DFT results

compound  system  functional  shortest distance from the molecule's Cl to the surface's Cu [Å]  shortest distance from the molecule's Hf to the surface's Cu [Å]  precursor Hf height above the top non-hydrogen atom of the undisturbed layer [Å]  Bader net charge of the adsorbate [e]
clean copper (111) surface  HfCl4 adsorbed on a full inhibitor layer of isopropanol (bound by iPrOH → C3H7O* + ½ H2; 3.4 per nm²), less one molecule per cell,, lateral cell area: 1.48 nm²  r²SCAN+rVV10  2.41  2.75  -0.8  -0.27